compound, case, functional, remark, segregation energy from a substitutional site in bulk NiAl (negative if bound) [eV]
Ta→Ni substitution (Ta in place of Ni) at the Σ3 (112)[1-10] symmetric tilt GB in CsCl-structure NiAl, "solute at the Ni site with the most free volume, 1 atom per 0.80 nm²", r2SCAN, not checked against measurements, -0.95